Simulation summary

formula  symmetry  functional  remark  result
Zr2Ti2Pd3PtSi4  Fmm2  r2SCAN meta-GGA  -  hole mass (harmonic mean over directions) 0.665 m_e; highest zone-centre vibration of the computed cell 341.1 cm⁻¹; energy of mixing from ZrTiPt2Si2 and ZrTiPd2Si2 in the P-4m2 structure 0.693 meV/atom
Cs2BaZn2Se4  C2/m  AM05  doubtful  hole mass (harmonic mean over directions) 0.939 m_e
monoclinic Al3BN2P2  Cm  rSCAN  -  hole mass (harmonic mean over directions) 0.394 m_e
Cd4SeO3  P-43m  AK13  -  hole mass (harmonic mean over directions) 0.371 m_e